DFT results

We ran HSE06 (relaxed in HSE06) on the N_O defect in a-In-Ga-O (In/Ga = 1/5) (at an O site originally bonded to Ga at 1.91 Å, Ga at 2.06 Å, Ga at 2.07 Å, In at 2.33 Å) (remark: a learned potential made the glass; not checked against measurements, and a related check on crystals missed; one site in one model) and found that its effective electron–electron correlation energy U is -0.53 eV.

We ran DFT (r2SCAN) on orthorhombic ScIrGe (#62) (r2SCAN structure, axes b < a < c) and found that its areal ballistic conductance for transport normal to the (001) plane is 0.163 ×10¹⁵ S/m², its areal ballistic conductance for transport normal to the (100) plane is 0.130 ×10¹⁵ S/m², its areal ballistic conductance for transport normal to the (010) plane is 0.170 ×10¹⁵ S/m², its areal ballistic conductance for transport normal to the (110) plane is 0.160 ×10¹⁵ S/m², its areal ballistic conductance for transport normal to the (101) plane is 0.155 ×10¹⁵ S/m² and its areal ballistic conductance for transport normal to the (011) plane is 0.178 ×10¹⁵ S/m².

We ran ωB97M-V//PBE0-D3(BJ) on the gas-phase reaction SiMe3Cl + HF → SiMe3F + HCl and found that its reaction enthalpy ΔHr at T = 298 K is -39.3 kJ mol⁻¹, its Gibbs free energy change of the reaction at 298 K and 1 bar is -40 kJ mol⁻¹, its Gibbs free energy change of the reaction at 500 K and 1 bar is -41 kJ mol⁻¹ and its Gibbs free energy change of the reaction at 700 K and 1 bar is -41 kJ mol⁻¹.

When the reaction SiCl2(g) + H* → SiHCl2* (insertion in a surface bond) at a surface Ge atom next to Ge on H-passivated Si(001)-(2×1) (2.36 nm² cell) is calculated with rev-vdW-DF2//r²SCAN+rVV10 (remark: not checked against measurements), the pre-reaction adsorption energy, negative when bound is -0.58 eV and the E_rxn (product vs. separated reactants) is -1.88 eV.

When the oxidation of the Si–H bond in SiF3-H by peracetic acid in aqueous solution (3 further explicit waters, etchant at 1 mol/L, multistep oxidation) is calculated with r²SCAN-D4/SMD//B3LYP-D4 (remark: this method missed its lab check; B3LYP-D4 and ωB97M-V disagree, so the saddle may be misplaced), the largest free energy barrier at 25 °C measured from the reactants or any preceding minimum is 26.7 kJ mol⁻¹ and the lg(k/s⁻¹) per bond from Eyring theory at 25 °C and c(etchant) = 1 mol/L is 8.1.

When the gas-phase dissociative ionization e⁻ + RuMe(CO) → Ru(CO)⁺ + CH3 + 2 e⁻ is calculated with r²SCAN-D4//ωB97X-D3(BJ) (remark: not checked against measurements), the reaction threshold energy from thermochemistry at 0 K is 10.06 eV.

We ran rev-vdW-DF2 on the surface reaction N2O_ads → N2_ads + O_ads on single-crystal Ru(0001) and found that its transition-state N–O bond length for the bond being broken is 1.43 Å, its magnitude of the imaginary vibrational wavenumber at the saddle point, slab kept rigid is 54 cm-1, its net Bader charge of the adsorbate at the transition state is -1.20 e and its ZPE difference between transition state and initial state is -0.01 eV.

When WBr5* + Zn* -> WBr4* + ZnBr* on W (110) is calculated with rev-vdW-DF2 (remark: this method missed its lab check; only an estimate, as no saddle converged), the activation barrier from reactants adsorbed at infinite separation is 0.28 eV.

We ran HSE06 + Boltzmann transport with a constant mean free path on C54 TiSi2 (#70) (r2SCAN structure, axes a < b < c) (remark: not checked against measurements) and found that its transverse Lorentz-force magnetoresistance Δρ/ρ (mean over three axes, B × MFP = 100 T nm) is 0.57 %, its transverse Lorentz-force magnetoresistance Δρ/ρ (mean over three axes, B × MFP = 1000 T nm) is 24 %, its relative resistivity change from orbital motion in a longitudinal magnetic field, averaged over three axes at Bℓ = 100 T nm is 0.24 % and its relative resistivity change from orbital motion in a longitudinal magnetic field, averaged over three axes at Bℓ = 1000 T nm is 9.5 %.

When P21/c Hf0.5Zr0.5O2 with 6.25% of the cations replaced by Si (clamped to the polar phase's (001) plane at +2% biaxial strain, in its own lowest orientation, one quasi-random Hf15Zr15Si2O64 cell) is calculated with r²SCAN+rVV10, the effective coordination number of silicon is 4.4, the average length of bonds to Si is 1.720 Å, the effective coordination number of hafnium is 6.4, the average length of bonds to Hf is 2.119 Å, the effective coordination number of zirconium is 6.4 and the average length of bonds to Zr is 2.132 Å.

We ran RPBE ΔSCF on r²SCAN+rVV10 geometries on an F atom (bonded to Ti of the surface) of reacted hexafluoroacetylacetone (enol) (split into C5H2F5O2 (on Ti) and F (on Ti)) on clean (100)-oriented TiN surface (coverage 0.86 per nm²) (remark: its lab check passed, but had no case like this; other products may be lower) and found that its F 1s binding energy (referenced to the Fermi level, calibrated to one measured line) is 683.83 eV.

When the O knock-on in Al2O3 (corundum structure, bonded to 4 Al, 190-atom cell at 0 K, kicked about 3° off the line of one of its bonds, towards that neighbour, 3° from pointing at a bonded neighbour, 120° from the c axis, on a line that passes 0.1 Å from the Al atom 1.9 Å ahead, one trajectory after a recoil of 42.8 eV) is calculated with DFT (r2SCAN) (remark: not checked against measurements), the stored energy E_stored of the displacement damage after structural relaxation is 6.00 eV.

We ran DFT (r2SCAN) on the Σ51 (117)[1-10] symmetric tilt grain boundary in fcc Cu (remark: this method missed its lab check) and found that its excess energy of the grain boundary per unit area is 0.809 J/m2 and its area-normalized excess volume is 0.26 Å.

We ran DFT (r2SCAN) on the Ti-terminated rock-salt TiN(111) / bcc W(110) junction (listed from the bottom up, matched at 9:10 surface cells, strained by up to 0.9%, close-packed rows parallel) (remark: an idealized interface) and found that its bottom TiN net charge per area (Bader partitioning) is 6.6 e/nm² and its σ_Bader(W, top) is -6.6 e/nm².

When cubic SiC (#216) (in shear on (111) along [-1-12], other stresses relaxed) is calculated with DFT (PBEsol) (remark: the same calculation in r2SCAN missed its lab check), the ideal shear strength τ_max (first peak of true stress vs. strain) is 48.1 GPa.

We ran r²SCAN-D4//ωB97X-D3(BJ) on the gas-phase dissociation NHiPr → iPr + NH (parent molecule: isopropylaminyl radical) (remark: not checked against measurements) and found that its D_0 is 3.15 eV.

We ran r²SCAN+rVV10 on the reaction [C5H7O2]* + HfCl4 → Cl* + [C5H7O2]HfCl3 at a full inhibitor layer of acetylacetone (enol) (bound by Hacac + NH2* → C5H7O2* + NH3; 3.4 per nm²), less one molecule per cell, on amorphous Si3N4 film surface with NH2 and NH site densities of 4.3 and 4.3 nm⁻², respectively (1.16 nm² cell) (remark: not checked against measurements; its edge-sharing tetrahedra may be unusually reactive; one patch of a glass that a learned potential made; the separated products may be too high; the slab has a lower form) and found that its overall energy change of reaction from isolated reactants to isolated products is -0.30 eV.

We ran PBEsol ΔSCF on r²SCAN+rVV10 geometries on a surface Hf atom (bonded to 6 O, and to O of the adsorbate; 1.6 Å below the adsorbate-free surface's top heavy atom) beside the adsorbed product of the step O-Hf(NEtMe)3* + H2O → O-Hf(NEtMe)2(OH)* + HNEtMe (earlier: Hf(NEtMe)4 binds at O-H and loses NEtMe as HNEtMe) on hydroxylated (-111) surface of monoclinic HfO2 with 2.3 terminal and 2.3 bridging OH groups per nm² (coverage 0.76 per nm²) (remark: its lab check passed, but had no case like this; the product may have lower forms; less sure for a transition metal in a compound) and found that its Hf 4f7/2 binding energy shift relative to the substrate peak is 0.13 eV.

We ran PBE0-D3(BJ) on the gas-phase reaction HfEt4 + H2O → HfEt3(OH) + C2H6 and found that its transition-state imaginary wavenumber (magnitude) is 837 cm-1, its length of the O-H bond being cleaved at the first-order saddle point is 1.129 Å, its length of the Hf-C bond being cleaved at the first-order saddle point is 2.399 Å, its internuclear distance of the partially formed C-H bond in the activated complex is 1.528 Å and its internuclear distance of the partially formed Hf-O bond in the activated complex is 2.207 Å.

We ran B3LYP-D4/C-PCM with no outer waters on [MoO(H2O2)(O2)2(H2O)] in aqueous solution (roughly pentagonal bipyramidal, singlet, ligand bound by 4 O and 1 OH, protonated at O and coordinated O; ligand, in any protonation state: peroxide) and found that its maximum harmonic vibrational wavenumber is 3734 cm-1.

We ran DFT (r2SCAN) on the vacancy–N complex (VC–NC) in rock salt TiC (#225) (in the lowest form on its migration path) (remark: a rival form or path lies close; not checked against measurements) and found that its Ω_rel is -0.8 Å3.

We ran HSE06 on r²SCAN geometries on an O atom (bonded to 2 In and 1 Zn; 3.45 Å from the defect) at an O vacancy holding one H (charge +1; as H on metal; the missing O was bonded to 1 In, 2 Ga and 1 Zn; nearest metals Ga at 1.8 Å, Zn at 2.1 Å, In at 2.3 Å, Ga at 2.3 Å and Ga at 3.4 Å) in amorphous-phase InGaZnO4 (remark: such values missed their lab check; a learned potential made the glass) and found that its ¹⁷O C_Q is 5.08 MHz.

When the reaction Si-N + H2O → Si-OH + H-N of one molecule with one Si-N bond in amorphous SiOCN network in which 11% of the atoms are hydrogen (simulation cell Si40O40N18C10H14) (at one 1.76 Å bond picked as typical, with the attacked Si bonded to 2 O and 2 N, and the leaving N to 3 Si at angles of 119° and 124° to the bond) is calculated with r²SCAN+rVV10 (remark: barely checked against measurements; the glass is a bond-switching model; probably about 0.2 eV too low, to judge by coupled cluster on molecules; includes a lasting rearrangement of the glass), the ETS (vs. free gas + empty glass) is 1.37 eV.

When the initial uptake of tricarbonyl(trimethylenemethane)ruthenium after the inhibitor benzaldehyde (100 Pa; a layer with a one-molecule gap in each cell wherever it stays) on bare Ru(0001) versus methylated amorphous SiO2 (a model of SiOCH), with 2.8 Si-CH3 and 1.4 OH per nm² (precursor at 10 Pa) is calculated with transition-state theory on optB88-vdW//r²SCAN+rVV10 (no better than guessing on published processes) (remark: r2SCAN+rVV10 missed its lab check on sticking probabilities; first steps on ideal surfaces, not a film's selectivity; one patch of a glass that a learned potential made; the slab may have a lower form; this approach missed its lab check on selectivity; uptake on Ru(0001) may be too high; uptake on SiOCH is rough), the log10 of the uptake rate ratio of Ru(0001) to SiOCH at 150 °C is 5.0.